{"formula": "RuAgSn4", "sg": "I4/mcm", "xc": "r²SCAN+rVV10", "density [g/cm³]": 8.97, "energy above competing phases [meV/atom]": 38, "cohesive energy [eV/atom]": 4.03, "states at Fermi level [per eV per atom]": 0.38}
{"formula": "Bi4 In1 Se7", "sg": "R-3m, no. 166", "xc": "r²SCAN+rVV10", "density [g/cm³]": 7.14, "energy above competing phases [meV/atom]": 6, "cohesive energy [eV/atom]": 3.12}
{"formula": "Ga1 Ge1 Mn2 Ru4", "sg": "R-3m, no. 166", "xc": "DFT-r2SCAN", "density [g/cm³]": 10.27, "energy above competing phases [meV/atom]": -11, "cohesive energy [eV/atom]": 5.14, "states at Fermi level [per eV per atom]": 0.54}
{"formula": "Sm2Ti2O7", "sg": "Fd-3m", "xc": "DFT-PBEsol", "density [g/cm³]": 6.39, "energy above competing phases [meV/atom]": 33}